Crystal  Symmetry  Case  Theory  Computed band gap [eV]
Al3InP4  Cm  -  r2SCAN  2.01
Ti5HfN6  P-3m1, no. 164  -  HISS  0.00
SrCaAl2Si2O8F2  C2, no. 5  ε_biax = -2.25% in the (010) plane, all other strains zero  PBE0  8.24
Na2TlNbO4  I-42m  -1% biaxial strain in the (001) plane  PBEsol0  5.17